Simulation summary

We ran HSE06 hybrid DFT on a N-on-O substitution in rutile SnO2 (charge +2, spin 1/2, about C1 symmetry, nucleus: Sn with 5 O at 2.02 to 2.06 Å and 1 N at 2.25 Å, 2.25 Å from the atom with the most spin) (remark: this charge is never the stable one; the isotropic part lacks core polarization) and found that its isotropic ¹¹⁹Sn hyperfine coupling a is 177 MHz and its axial ¹¹⁹Sn hyperfine coupling b (A∥ = a + 2b) is 5.15 MHz.

When the reaction MoCl5 → MoCl4* + Cl* at a full inhibitor layer of CF3C2H4SH (bound by CF3C2H4SH + OH* → C3H4SF3* + H2O; 2.7 per nm²), less one molecule per cell, on a-Al2O3 with a surface OH coverage of 7.2 per nm² (surface cell area 1.11 nm², p = 10 Pa) is calculated with transition-state theory on optB88-vdW//r²SCAN+rVV10 (remark: not checked against measurements; a product has no bond to the surface, and might desorb; from a constrained structure, not a true saddle; one patch of a glass that a learned potential made; other bonds change too; the product can fall back, so it assumes a further step that takes 1 s; the slab has a lower form; with estimated vibrations), the log10 of the net rate per site in s⁻¹, ignoring competing reactions (250 °C) is -1.2, the log10 of the net rate per site in s⁻¹, ignoring competing reactions (400 °C) is 1.1 and the log10 of the net rate per site in s⁻¹, ignoring competing reactions (550 °C) is -0.4.

When a surface W atom (bonded to 10 W, and to Si of the adsorbate; level with the adsorbate-free surface's top heavy atom) beside reacted SiMe3Cl (split into C3H9Si (on W) and Cl (on W)) on clean W(110) (0.88 nm⁻² coverage) is calculated with RPBE ΔSCF on r²SCAN+rVV10 geometries (remark: its lab check passed, but had no case like this; other products may be lower), the core-level W 4f7/2 binding energy (from the Fermi level, calibrated to one measured line) is 31.07 eV and the core-level W 4f7/2 binding-energy shift (relative to the substrate's own line) is -0.32 eV.

We ran ωB97X-D3(BJ) on gaseous MoCpF2 (name: (cyclopentadienyl)difluoromolybdenum) (remark: a ground state's spin is unsure) and found that its zero-point energy is 2.470 eV.